r2SCAN+rVV10 gives the reaction S (adatom) + As (top layer) → S (top layer) + As (adatom) (incorporation of an adatom) on otherwise bare Si(001)-2×1 surface with a full top layer of As atoms (surface supercell of 2.36 nm²) a mean length of the S atom's bonds to the host (as an adatom) of 2.26 Å.